First-principles data

| compound | method | remark | adsorption energy from the free atom (negative if bound) [eV] |
|---|---|---|---|
| isolated Mo adatom on Cu(100) covered with 0.25 ML of Cl | RPBE | the same calculation in r2SCAN+rVV10 missed its lab check on metal adatoms; the added element's arrangement is assumed | -3.846 |
| isolated Ru adatom on Co(0001) covered with 0.25 ML of N | RPBE | the same calculation in r2SCAN+rVV10 missed its lab check on metal adatoms; the added element's arrangement is assumed | -4.628 |